DFT results

compound	symmetry	system	method	remark	result
Al3InP2AsSb	Pm	-	PET-OMat-S+D3(BJ) (machine-learned potential)	-	bulk modulus 67 GPa
O8ScTa2Y	P2	-	mBJ	doubtful	hole mass (harmonic mean over directions) 3.342 m_e
O4SiSn	P-42_1m	-	DFT-PBEsol	-	volume 10 Å³ per atom
aluminium phosphide(0001)	R-3m	slab thickness = 6.6 Å	revTPSS	-	ionization potential 5.6 eV
BN	-	Ge substituting for N in a sheet, 1 in 16	DFT (LDA)	doubtful	ionization potential 5.4 eV
W4TeS3Se4	Pm	-	DFT-r2SCAN	-	hole mass (harmonic mean over directions) 0.879 m_e
hcp cobalt(0001)	-	slab thickness = 17.8 Å	PBE+D2	-	density of states within about 0.2 eV of the Fermi level 0.834 states/eV per atom; spin polarisation near the Fermi level -64.34 %; largest spin moment on one atom 1.765 μB
Bi3SbTe6	Cm	sheet, 2 layers	PBE+D3(BJ)	doubtful	ionization potential 4.9 eV